Calculated properties

According to HSE, chalcostibite CuSbS2(100) surface (6.0-Å-thick slab) (remark: doubtful: the step to a band edge, which was taken from another method's bands, may not hold here) has a theoretical minimum direct band gap of 0.845 eV. Experiment gives bulk CuSbS2 (Pnma) a smallest direct gap of 1.6 eV (300 K, optical absorption).
At the GGA-PBE level, Si4Ge2CSn (P3m1) shows a theoretical band-gap energy of 0.00 eV.
At the RPBE level, anatase TiO2(110) surface (4.0-Å-thick slab) shows an IP of 5.87 eV. As measured, TiO2 (anatase, I41/amd) has an ionisation energy of 7.3 eV (valence band maximum relative to vacuum).
According to r²SCAN, a (010) thin film of FeCoNi (≈9-Å-thick layer, indices in the ordered crystal's lattice basis) has a magnetic moment of 1.82 Bohr magnetons per atom.
According to SevenNet-l3i5 (machine-learned potential), Sc2YInO6 (R3) has a bulk modulus of 152 GPa.
At the r²SCAN level, the (0001) surface of Sc2O3 (R-3c) (4.8 Å film) shows an E_surf of 1.66 J/m².
According to GGA-PBE, FeTeS (P21/c) (remark: without LO-TO splitting) has a highest optical phonon frequency at Γ of 336 cm⁻¹.
According to GGA-PBE, CaF2 (P42/mnm) has a highest Gamma-point phonon wavenumber of the calculated cell of 413.2 cm⁻¹.
According to vdW-DF, a nanosheet of SnSSe (Cm) (2-layer) (remark: doubtful) has an IP of 6.14 eV.
At the LDA level, the (001) surface of MoCrSi2 (P21) (4.7 Å film) shows a density of states N(E) averaged over approximately EF ± 0.2 eV of 0.876 states/eV per atom, a spin polarization near EF of 1.15 % and a highest spin moment of any atom of 0.053 μ_B.
According to revPBE, CsRb3(110) surface (Fm-3m) (8.0-Å-thick slab) (remark: doubtful: the k-mesh, or the interpolation on it, may be too coarse) has a density of states N(E) averaged over approximately EF ± 0.2 eV of 1.044 states/eV per atom.
According to LDA, Nb4TaC4N (Amm2) has a density of states N(E) averaged over approximately EF ± 0.4 eV of 0.682 states/eV per atom.
According to GGA-PBEsol, the (100) surface of HfO2 (P42/nmc) (7.1 Å film) has an electron affinity (EA) of 2.17 eV. In the lab, HfO2 (phase not stated) shows an electron affinity of 2.7 eV.
According to HSE, Cs4SnTeS3 (R3m) (remark: doubtful: it includes the strain energy of another functional's geometry) has a ΔE_mix vs. P-43m Cs4SnS4 and P-43m Cs4SnTe4 of 19.34 meV per atom.
According to r2SCANh, SnPbTe2 (R-3m) has a theoretical largest energy gap near the Fermi level of 0.941 eV and a theoretical E_gap (HOMO-LUMO) of 0.941 eV.
According to HSE06@PBE, cristobalite-type BAsO4(100) surface (I-4) (9.0-Å-thick slab) has a theoretical band-gap energy of 5.00 eV.